Simulation summary

crystal & symmetry & method & energy of formation [eV per atom] \\
\hline
NiTi3 & P4/mmm, No. 123 & OFR2 & -0.20 \\
TaHf3C & Pm-3m, No. 221 & r2SCAN & -0.27 \\
InGa4N5 & I-4m2 & r2SCAN+SOC & -0.50 \\
CdSrBa2S4 & P2/m, No. 10 & AM05 & -1.59 \\